Simulation summary

Q: What does DFT-PBEsol give for F at the N position in TaNbCN (No. 156) (25% F)?
A: The density of states N(E) averaged over approximately E_F ± 0.4 eV is 0.386 states/eV per atom.

Task: estimate the HISS result for neutral antisite S on the Ni sublattice in nickel silver sulfide NiAgS₄ (No. 13) (24-atom cell).
Answer: density of states N(E) averaged over approximately E_F ± 0.4 eV 0.355 states/eV per atom

Task: estimate the DFT-HSE06 result for Ba at the Sr position in Sr-Mg-Ni-Ga compound SrMgNiGa (No. 160) (1 in 8).
Answer: density of states N(E) averaged over approximately E_F ± 0.4 eV 0.504 states/eV per atom

Task: estimate the rev-vdW-DF2 result for Lu at the W position in hexagonal tungsten carbide (No. 187) (1 in 18) (remark: doubtful: the average over energy may be far from the value at the Fermi level itself, and can even change the other way).
Answer: density of states N(E) averaged over approximately E_F ± 0.4 eV 0.322 states/eV per atom

Q: What does SOGGA give for Al at the Zn position in La-Ru-Zn compound La₆Ru₂Zn (No. 12) (1 in 4)?
A: The density of states N(E) averaged over approximately E_F ± 0.4 eV is 1.017 states/eV per atom.

Q: What does DFT-r2SCAN give for a neutral vacancy on the N sublattice (site 3 of 6) in tantalum tungsten molybdenum nitride TaW₃Mo₂N₆ (No. 156) (48-atom cell)?
A: The density of states N(E) averaged over approximately E_F ± 0.4 eV is 0.627 states/eV per atom.

Task: estimate the DFT-r2SCAN result for the Ti-Nb-Ir compound Ti₅NbIr₆ (No. 71).
Answer: density of states N(E) averaged over approximately E_F ± 0.4 eV 0.569 states/eV per atom

Q: What does DFT-HSE06 give for Cu at the Au position in Hf-Au-In compound HfAuIn (No. 63) (1 in 10)?
A: The density of states N(E) averaged over approximately E_F ± 0.4 eV is 0.299 states/eV per atom.